| Formula | Space group | System | Functional | Remark | Result |
|---|---|---|---|---|---|
| amorphous Si₄O₅N₂ network | - | one Kr atom, at one cell's limiting aperture, a ring window of 8 Si, 3 N and 5 O atoms, centered 1.86 Å from the closest atom of the undeformed glass, nearest contact Kr–O 2.57 Å | transition-state theory on r2SCAN+rVV10 | not checked against measurements; a learned potential made the glass; uncertain by an order of magnitude or more; a real film may be far more permeable | log10 permeability coefficient (mol m⁻¹ s⁻¹ Pa⁻¹) for that cell at 25 °C, dilute gas -46.6; log10 permeability coefficient (mol m⁻¹ s⁻¹ Pa⁻¹) for that cell at 200 °C, dilute gas -34.7; log10 permeability coefficient (mol m⁻¹ s⁻¹ Pa⁻¹) for that cell at 400 °C, dilute gas -28.6; log10 permeability coefficient (mol m⁻¹ s⁻¹ Pa⁻¹) for that cell at 900 °C, dilute gas -22.5 |
| aqueous cleavage of the In-O bond of In(OH)2(H2O)-OGa(OH)2(H2O) (a cluster model of an oxide of In, Ga, Zn or Sn, such as IGZO or ITO) by HF2⁻ | - | 3 additional explicit water molecules, 1 M etchant, pathway in which the metal first binds the incoming group | LC-ωPBE-D3(BJ)/SMD//B3LYP-D4 | this method missed its lab check; the change with temperature is unreliable; the metal has fewer neighbors than in many solids, so may react far more easily than its film; the metal may hold too few waters; ωB97M-V's barriers on metals are below measured ones; forms with a further bridge, which can be much lower, were left out | log₁₀(k_TST/s⁻¹) per bond (80 °C, [etchant] = 1 M) 6.5 |
| H-passivated 4H-SiC(0001) with one H atom per top-layer Si | - | reaction Si-H* + MoOCl4 → Si-(MoOCl4·H)*, 0.98 nm² surface unit cell | r2SCAN+rVV10 | on the hexagonally stacked one of this polytype's two terraces | Bader charge of the reacting Si atom at the transition state 2.83 e; Bader charge of the reacting H atom at the transition state -0.47 e; Bader charge of the reacting Mo atom at the transition state 2.29 e; Bader charge of the reacting O atom at the transition state -0.96 e |
| the reaction SiH2N(CH3)2* → N(CH3)2* + SiH2* on Mo(321) | - | - | optB88-vdW//rev-vdW-DF2 | not checked against measurements | reaction energy relative to isolated adsorbed species, without coadsorbate interactions -0.78 eV |
| monoclinic indium gallium zinc oxide (InGaZnO₄) | P2/m, monoclinic | (v_In–Al_Zn) defect complex, cation-ordered structure, lowest-energy configuration for each charge state | DD-r2SCAN | not checked against measurements | algebraically smallest eigenvalue of P_ij, the elastic dipole tensor, in the -2 charge state with E_F at the valence-band edge (positive if the crystal expands) -7.6 eV; intermediate principal double-force moment of the defect (elastic dipole, positive = expansive), charge -2, Fermi level at the top of the valence band -4.3 eV; maximum eigenvalue of the elastic dipole tensor P_ij for q = -2 and E_F = E_VBM (positive = expansive) -3.4 eV |
| (101̄2) twin boundary in WC-type TaN with interstitial O | - | 0.69 nm² per solute atom | RPBE | not checked against measurements | Rice-Wang change in work of separation per solute atom, solute at its most stable site on either fracture surface (negative if embrittling) -2.64 eV |
| bare (101̄0) face of AlN | - | C atom (bonded to 3 H and Al; one of 2 alike) of intact adsorbed AlMe3, θ = 1.08 nm⁻² | r2SCAN ΔSCF on r2SCAN+rVV10 geometries | not checked against measurements; at best metastable, as a reacted form is lower | C 1s core-level shift with respect to C bound to 3 H and Al in gaseous TMA -1.54 eV; initial-state C 1s binding-energy shift vs. C bound to 3 H and Al in gas-phase trimethylaluminum -0.33 eV; final-state (screening) part of the C 1s shift (relative to C bonded to 3 H and Al in gaseous AlMe3) -1.21 eV |
| single Sb atom on suspended single-layer 1T-ZrS₂ with one V_S in the top face | - | saddle-point geometry for through-sheet diffusion | r2SCAN+rVV10 | - | structural deformation energy of the sheet 4.49 eV |
| surface step Rh(CH₂CHCH₂)(CO)₂* + O* → Rh(CH₂CHCH₂)(CO)* + CO₂* on the (211) face of rhodium | - | - | rev-vdW-DF2 | this method missed its lab check; the saddle is only one stage's, and another may be higher; DFT didn't follow the whole path | activation energy E_a (reference: reactants adsorbed separately) 1.48 eV |
| orthorhombic iridium monosilicide (IrSi) | Pnma, orthorhombic | 0.2 atomic percent excess silicon | PBEsol + dilute-defect thermodynamics | the same calculation in r2SCAN missed its lab check on diffusion in compounds; the perfect crystal would probably distort at 0 K; the crystal distorts easily, so it may depend on the cell; may not be converged with the cell's size | Q_eff for Si vacancy-mediated diffusion, ∥ b, 300 °C (E_f + E_m) 4.83 eV; apparent b-axis diffusion activation energy at 300 °C, Ir antisite–vacancy complex mechanism, formation plus migration 9.01 eV; effective Arrhenius activation energy at 300 °C for interstitial diffusion of Ir along [010], defect formation included 5.18 eV; effective Arrhenius activation energy at 300 °C for interstitial diffusion of Si along [010], defect formation included 1.89 eV |
| zinc-blende aluminium arsenide | F4̄3m, cubic | vanadium on the Al site | DD-RSH-CAM | - | nearest-neighbour distance d_NN of V (neighbour: As), charge 0 2.48 Å; V displacement from the ideal lattice site, charge state 0 0.06 Å; nearest-neighbour distance d_NN of V (neighbour: As), charge -1 2.54 Å; V displacement from the ideal lattice site, charge state -1 0.11 Å |
| substitutional nitrogen impurity (N_O) in amorphous In-Ga-Zn-O of composition In:Ga:Zn = 10:1:1 | - | O site with d(O–Ga) = 1.84 Å and d(O–In) = 2.04, 2.14 Å in the defect-free cell | r2SCAN | a learned potential made the glass; not checked against measurements, and a related check on crystals missed; the RPA puts such levels lower in energy; one site in one model | transition level ε(+/-) measured down from the CBM 0.46 eV |
| gas-phase dissociative ionization e⁻ + TeH(tBu) → Te(tBu)⁺ + H + 2 e⁻ | - | - | ωB97M-V//ωB97X-D3(BJ) | not checked against measurements | minimum energy thermochemically required for the reaction at 0 K 10.68 eV |
| gas-phase reaction Ru(cymene)(chd) → Ru(chd) + cymene | - | chd: 1,3-cyclohexadiene, cymene: p-cymene | PBE0-D3(BJ) | not checked against measurements | ΔH_rxn at 298 K 311.7 kJ/mol; entropy change on reaction at a temperature of 298 K and a pressure of 1 bar 216 J/(mol K) |
| baddeleyite-type hafnium(IV) oxide | - | (v_O–Si_Hf) defect complex, charge -1, spin 1/2, on the O site with 3 Hf at a mean 2.08 Å, about C1 symmetry, nucleus: Hf with 6 O at 2.02 to 2.27 Å and 1 Si at 2.75 Å, 2.75 Å from the atom with the most spin | HSE06 | - | Voronoi atomic spin population ρ 0.144 electrons; PAW-sphere s spin population of the atom 0.002 electrons; atomic p spin population ρ_p (PAW sphere) 0.005 electrons; N_d↑ − N_d↓ in the atom's PAW sphere 0.104 electrons |
| gaseous PdOCl⁺ | - | triplet, cation of: chlorooxopalladium | B2GP-PLYP-D3(BJ)//ωB97X-D3(BJ) | - | electronic energy of the quintet relative to the triplet 0.12 eV |
| tetragonal copper dialuminide (CuAl₂) | I4/mcm, tetragonal | at stoichiometry | PBEsol + transition-state theory with r2SCAN vibrations | the same calculation in r2SCAN missed its lab check on diffusion in compounds; a lower path may exist | E_a of the formula-unit net-transport diffusivity (not tracer) at 300 °C, ⊥ c 2.25 eV; common logarithm of the basal-plane net-transport diffusivity (not the tracer value) of whole formula units in cm²/s at 100 °C -30.0; common logarithm of the basal-plane net-transport diffusivity (not the tracer value) of whole formula units in cm²/s at 300 °C -19.3; common logarithm of the basal-plane net-transport diffusivity (not the tracer value) of whole formula units in cm²/s at 400 °C -16.4 |
| B3-type ZnO with Mg at 66.7% cation-site occupancy | - | fully relaxed, single Mg₃₂Zn₁₆O₄₈ SQS | HSE06 on r2SCAN+rVV10 geometries | not checked against measurements | ΔE vs. wurtzite (B4) 49.9 meV per formula unit |
| pristine (0001) face of the α polymorph of Al₂O₃ | - | ordered monolayer of the phosphonic acid C11H23O3P (R-PO(OH)2 → RPO3H* + H*, R = undec-10-enyl, H* on a surface anion) | optB88-vdW on rev-vdW-DF2 geometries | this kind of calculation missed its lab check; at one density or more, protons moved, so the layer isn't quite the equation's product; at one density or more, includes a rearrangement of the surface | optimal packing density among 2.56, 3.41 and 5.11 (lowest energy per molecule) 2.56 molecules/nm² |
| Bi(OtBu)3 adsorbed on α-cristobalite SiO2(101) with 4.9 single silanols per nm² | - | coverage 0.61 × 10¹⁴ cm⁻², molecular state | rev-vdW-DF2//r2SCAN+rVV10 | the same calculation in r2SCAN+rVV10 missed its lab check | adsorption energy E_ads (negative = exothermic) -1.48 eV |
| P substitutional for Si at the C11b WSi₂ (211) twin boundary | - | one Si atom replaced by solute per 0.85 nm² of GB, 1.2 Å from the boundary plane | r2SCAN | not checked against measurements | bulk-to-segregation-site energy difference for the solute, substitutional in bulk WSi₂ as reference (negative = exothermic segregation) -0.56 eV |
| TiF_ads → Ti_ads + F_ads on Al₃Ti(110), Al-terminated | - | - | harmonic transition-state theory on rev-vdW-DF2 | this method missed its lab check on barriers | log10(k_f/s⁻¹) at 200 °C 1.2; log10(k_f/s⁻¹) at 300 °C 3.1; log10(k_f/s⁻¹) at 400 °C 4.5; log10(k_rev/s⁻¹) at 300 °C, per site at unit coverages 11.1 |
| alpha-trisilicon tetranitride | - | C_Si defect, at the 6c position, 4 × N at ⟨d⟩ = 1.74 Å | r2SCAN with HSE06 band edges | the host's gap may be too narrow | transition level ε(0/-) measured from the VBM 4.40 eV; transition level ε(0/-) measured down from the CBM 1.73 eV; transition level ε(-/2-) measured from the VBM 4.93 eV; transition level ε(-/2-) measured down from the CBM 1.20 eV |
| freestanding anatase-phase (I41/amd) TiO₂ nanosheet with (100) faces and 8 cation layers | - | 2×1 slab, coverage of 4 H₂O per 72 Å² on each face | r2SCAN on r2SCAN+rVV10 geometries | not checked against measurements; sensitive to the arrangement of H | absolute electrostatic potential energy difference between the vacuum regions on either side of the slab 0.01 eV |
| wurtzite Al0.75Sc0.25N with Zr on 6.25% of the cation sites and compensating vacancies on 2.08% of the cation sites | - | (0001) film at -2% biaxial strain, one quasi-random Al32Sc12Zr3N48 cell, single domain | PBEsol | not checked against measurements | elastic modulus C11 300 GPa; elastic modulus C12 164 GPa; elastic modulus C13 129 GPa; elastic modulus C33 220 GPa; elastic modulus C44 85 GPa |
| Ru(PF3)5 adsorbed on Ru(0001) precovered with 3.8 N per nm² | - | 1.59 nm² cell | r2SCAN+rVV10//rev-vdW-DF2 | the same calculation in rev-vdW-DF2 missed its lab check on clean surfaces | E_ads (negative if bound) -0.93 eV; adsorption energy relative to that on the clean surface (positive = destabilized) -0.14 eV |
| aqueous cleavage of the Si-Cl bond of Si(OSiH3)(OH)2-Cl (a cluster model of SiO2 with leftover Cl) by acid hydrolysis with H3O⁺ | - | explicit solvation by 3 further H2O, 1 mol dm⁻³ etchant, by an associative mechanism | DLPNO-CCSD(T)/CBS//B3LYP-D4 plus ωB97M-V/SMD solvation | this method missed its lab check; the change with temperature is unreliable; probably too high, as the hydronium must stay beside the bond | log₁₀(k_TST/s⁻¹) per bond (80 °C, [etchant] = 1 M) 0.4; log₁₀(k_TST/s⁻¹) per bond (160 °C, [etchant] = 1 M) 0.7 |
| In-Ga-Zn oxide (amorphous, 1:3:2 metal atomic ratio) | - | O atom (bonded to 1 In, 1 Ga and 2 Zn at 1.84 to 2.19 Å), melt-quench model no. 2, without defects | HSE06 on r2SCAN geometries | such values missed their lab check; a learned potential made the glass | C_Q(¹⁷O) -2.86 MHz |
| Cu | Fm-3m | step along [010] on the (100) surface, unreconstructed, one layer high, from the vicinal (301) surface with terraces 5.3 Å wide | r2SCAN+rVV10 on rescaled PBEsol geometries | such dipoles came out smaller than the few measured ones | step-induced dipole moment μ per edge repeat (μ > 0 lowers the work function) 0.081 D |
| pseudomorphic Ni on bare TiN(100) | - | - | RPBE | the same calculation in r2SCAN+rVV10 missed its lab check on wetting | incremental formation energy per atom of layer 1 vs. unstrained bulk metal (negative values indicate wetting) 1.07 eV; layer-resolved formation energy per atom, ML 2, relative to unstrained bulk metal -0.04 eV; layer-resolved formation energy per atom, ML 3, relative to unstrained bulk metal 0.00 eV; surface energy change Δγ at 1 ML, with the film metal referenced to its bulk 1.92 J/m2; energy released per atom on forming the first monolayer from free gas-phase atoms (positive if exothermic) 3.06 eV |
| β-gallium sesquioxide | C2/m, monoclinic | Ta_Ga defect, lowest formation energy configuration for each q | HSE06 | not checked against measurements | algebraically smallest eigenvalue of P_ij, the elastic dipole tensor, in the +2 charge state with E_F at the valence-band edge (positive if the crystal expands) 4.9 eV; intermediate principal double-force moment of the defect (elastic dipole, positive = expansive), charge +2, Fermi level at the top of the valence band 8.5 eV; maximum eigenvalue of the elastic dipole tensor P_ij for q = +2 and E_F = E_VBM (positive = expansive) 8.5 eV |
| crystalline Si(110) with a nitrided SiO₂ overlayer | - | O atom (bonded to 2 Si at 1.62 Å with an angle of 152°; 5.4 Å into the amorphous SiO2 from the interface) in a stack | HSE06 ΔSCF | atoms' shifts narrowly missed their lab check; one small model of the interface | O 1s binding energy shift relative to the average inside the amorphous SiO₂ 0.01 eV |